At the GGA-PBEsol level, Cs₄SnPBr₃ (P-6m2, hexagonal) shows an enthalpy of formation of -1.15 eV atom⁻¹. According to LAK, YSc2GaN4 (P1) (remark: doubtful: it includes the strain energy of another functional's geometry) has an enthalpy of formation of -1.47 eV atom⁻¹. According to GGA-PBE, InGaAlP3 (P3m1) has an enthalpy of formation of -0.40 eV atom⁻¹. According to LDA, intermetallic SrCa₆Cd (P4/mmm, tetragonal) has an enthalpy of formation of -0.06 eV atom⁻¹. According to GGA-PBE, CaAl₂HfO₆ (calcium aluminum hafnium oxide) (Imm2, orthorhombic) has an enthalpy of formation of -3.11 eV atom⁻¹. At the GGA-PBE level, B2 lithium auride shows an enthalpy of formation of -0.55 eV atom⁻¹. At the LDA level, Sc₂InAlO₆ (scandium indium aluminum oxide) (P-6m2, hexagonal) (remark: doubtful: it includes the strain energy of another functional's geometry) shows an enthalpy of formation of -3.13 eV atom⁻¹. According to MACE-MPA-0 (machine-learned potential), Pb2TiNbO6 (Amm2) (remark: doubtful: it relaxed to a cell whose proportions differ from the given one's by over 8%) has an enthalpy of formation of -2.28 eV atom⁻¹.